DFT results

r2SCAN predicts that Sc2Ge2O5 (space group P-3m1, #164) has a reflectivity at 589 nm of 22.19 %, a refractive index at a wavelength of 589 nm of 2.726, an extinction coefficient k at 589 nm of 0.363, a refractive index at a wavelength of 193 nm of 1.856 and an extinction coefficient k at 193 nm of 1.690.